First-principles data

## CuNbF8 (P-1, triclinic)
r2SCAN+rVV10 results
calculated density: 3.90 g/cc
signed distance to the hull of all other phases (positive above): 18 meV/atom
atomization energy per atom: 4.48 eV atom⁻¹

## V3(PO4)2 (R-3m, rhombohedral)
r2SCAN+U results
calculated density: 4.24 g/cc
signed distance to the hull of all other phases (positive above): 41 meV/atom

## Ba2AuN (R-3m, rhombohedral)
DFT (r2SCAN) results
calculated density: 7.15 g/cc
atomization energy per atom: 3.75 eV atom⁻¹

## Y3Pa3Ge2Si9 (Imm2, orthorhombic)
DFT (r2SCAN) results
calculated density: 6.78 g/cc
signed distance to the hull of all other phases (positive above): 42 meV/atom
atomization energy per atom: 5.37 eV atom⁻¹
total density of states (TDOS) at EF: 0.82 per eV per atom

## Mg2PdTe2 (I-42d, tetragonal)
DFT (r2SCAN) results
calculated density: 5.78 g/cc
signed distance to the hull of all other phases (positive above): 58 meV/atom
atomization energy per atom: 3.25 eV atom⁻¹

## Ba2ZnNiO5 (P-6m2, hexagonal)
r2SCAN+U results
calculated density: 5.82 g/cc
signed distance to the hull of all other phases (positive above): 96 meV/atom

## PtWO4 (P42/m, tetragonal)
r2SCAN+U results
calculated density: 6.73 g/cc
signed distance to the hull of all other phases (positive above): 199 meV/atom

## Ni2RhSi6 (Cmmm, orthorhombic)
DFT (r2SCAN) results
calculated density: 5.32 g/cc
signed distance to the hull of all other phases (positive above): 211 meV/atom
atomization energy per atom: 4.98 eV atom⁻¹
total density of states (TDOS) at EF: 0.18 per eV per atom